Crystal	Symmetry	Case	Theory	Result	experiment
Tl2SbAsO6	P-31c	-	HSE06	theoretical E_gap 3.1 eV	-
Mo3Th2Si4	P2_1/c	-	r²SCAN	theoretical E_gap 0.0 eV	-
Ba3Fe2O6	I4/mmm	-	the learned potential PET-OMATPES, at its own relaxed structure and not DFT's	average atomic volume at the MLIP-relaxed geometry 15.63 Å3/atom; ML-potential formation energy at its own relaxed geometry -2.428 eV atom⁻¹; energy above hull after MLIP-only relaxation -50 meV atom⁻¹	-
LiLuO2	I41/amd	-	HSE06	theoretical min. direct gap 5.75 eV; density ρ 7.40 g/cm3; decomposition energy (negative if stable) 14 meV atom⁻¹	-
Hf3Sc2Bi2S12	R3	-	r²SCAN+rVV10	ΔE_f -1.5 eV atom⁻¹	-
CaNiIn4	Cmcm	-	PBE	net magnetization 0.0 μ_B/atom	-
ordered Zr0.5Ti0.5I2	Pmn2_1	-	r²SCAN+rVV10	density ρ 5.68 g/cm3; cohesive energy 3.74 eV atom⁻¹	-
FeN3O3Cl	P6_3mc	-	r²SCAN+rVV10	magnitude of the lattice energy 94.0 kJ/mol	-
MnSr2P2	Cmc2_1	-	r²SCAN	net magnetization 0.0 μ_B/atom	-
Sc2ZnS4 thiospinel	-	-	GW (G0W0@r²SCAN)	theoretical E_gap 2.0 eV	optical gap 2.1 eV (spinel, optical absorption)
delta-WN	P-6m2	-	r²SCAN	ΔE_f -0.2 eV atom⁻¹	formation enthalpy -24.5 kJ/mol, or -0.127 eV/atom (δ, WC-type, 298 K)
Y4Ca3Te9	R-3m	-	r²SCAN	ΔE_f -1.7 eV atom⁻¹	-
tetragonal SnRhMn2	-	-	PBE	volume 15 Å3/atom	-
Bi3Ir5Zr5Sb2	Imm2	-	HSE06	theoretical min. direct gap 1.55 eV	-
RhCoLiO4	Imma	-	r²SCAN	volume 10 Å3/atom	-
TiRh2PdTe6	P-31c	no spin	r²SCAN	ΔE_f -0.5 eV atom⁻¹	-